Simulation summary

Rh6CoCr in P4/mmm, #123
functional: r²SCAN
nearest neighbours (Co–Rh): 2.66 Å
nearest neighbours (Cr–Rh): 2.66 Å
nearest neighbours (Rh–Rh): 2.66 Å

ThSrLi2F8 in I-4, #82
functional: r²SCAN
shear modulus: 25.7 GPa
Young's modulus: 68.6 GPa
Poisson ratio: 0.33
density: 4.97 g/cm³
hydrostatic bulk modulus: 66.9 GPa
universal anisotropy index: 0.83

Y5LaS6 in C2/m, #12
functional: r²SCAN
resistivity times mean free path along worst axis: 12.2 ×10⁻¹⁶ Ω m²

VMnKBr6 in C2/c, #15
functional: r2SCAN+U+rVV10
energy above hull: 30 meV/atom
density: 3.73 g/cm³

PaPb2K3S6 in C2/m, #12
functional: HSE
calculated least direct gap: 2.76 eV
calculated band gap with spin-orbit coupling: 2.56 eV
calculated least direct gap with spin-orbit coupling: 2.64 eV

V2RuIr5 in Pbam
functional: r²SCAN
volume: 13.8 Å³ per atom

Li3SbSe3 in R3c, #161
functional: r2SCAN shifted to the HSE06 gap
onset of direct absorption at 1 per μm: 3.19 eV
calculated onset above band gap: 0.37 eV
onset of direct absorption at 10 per μm: 3.33 eV
direct absorption at 589 nm: 0.00 per μm
efficiency of an ideal solar cell 0.5 μm thick by direct absorption: 2.7 %

Ba2Ti6O13 in C2/m
functional: r2SCAN+U
density: 4.74 g/cm³